Simulation summary

At the DFT (PBE) level, Pb2TiSnO6 [P4/mmm] (remark: doubtful: it includes the strain energy of another functional's geometry) shows a formation energy of -1.7 eV atom⁻¹.
Measurements on NbN (phase not stated) find a formation enthalpy of -235.1 kJ/mol (298 K). At the rSCAN level, WC-type niobium(III) nitride (remark: doubtful: it includes the strain energy of another functional's geometry) shows a formation energy of -1.4 eV atom⁻¹.
According to PBE+D4, lithium bromide (Li2Br3) [R-3c] (remark: doubtful: it includes the strain energy of another functional's geometry) has a formation energy of -1.3 eV atom⁻¹.
According to SevenNet-l3i5 (machine-learned potential), LiSn2B4 [Amm2] (remark: doubtful: it includes the strain energy of another functional's geometry) has a formation energy of 0.4 eV atom⁻¹.